Within DFT-LDA, a neutral Sn vacancy in SnSi2CGe2 [P3m1] (24-atom cell, from the pure elements) (remark: doubtful: it includes the strain energy of another functional's geometry) is found to have a defect formation energy of 3.96 eV.
A neutral vacant Hf site (VHf) in a sheet of HfSTe (in-plane strain εxx = εyy = +2.4%, 36 atoms per cell, elemental reference states) was studied in PW91 (remark: doubtful: it includes the strain energy of another functional's geometry), where its defect formation energy equals 4.24 eV.
Within DFT (PBE), neutral H at an interstitial site (H_i) in Li2Nb2O7Sr [Cmcm] (relative to the pure elements, supercell of 24 atoms) is found to have a defect formation energy of 0.73 eV.
A neutral Zr vacancy (site 2 of 2) in Zr2NbMoN4 [Pmm2] (32-atom cell, from the pure elements) was studied in r2SCAN meta-GGA, where its defect formation energy equals 3.86 eV.
Within DFT-LDA, a neutral vacant B site (VB) in AlB2-type B2Mo (boron-rich, 24 atoms/cell) (remark: doubtful: it includes the strain energy of another functional's geometry) is found to have a defect formation energy of 0.11 eV.
A neutral vacant Te site (VTe) in PtTe [R-3m] (platinum-rich, 28 atoms/cell) was studied in MACE-MPA-0 (machine-learned potential) (remark: doubtful: it includes the strain energy of another functional's geometry), where its defect formation energy equals 1.31 eV.
Within DFT (PBEsol), a neutral Th vacancy (site 2 of 2) in ThGa [Pnma] (32-atom cell, Ga-rich) is found to have a defect formation energy of 2.35 eV.
Within r²SCAN+rVV10, a neutral Bi interstitial in Ag3In2BiO6 [C2/m] (36-atom cell, from the pure elements) (remark: doubtful: it includes the strain energy of another functional's geometry) is found to have a defect formation energy of 2.45 eV.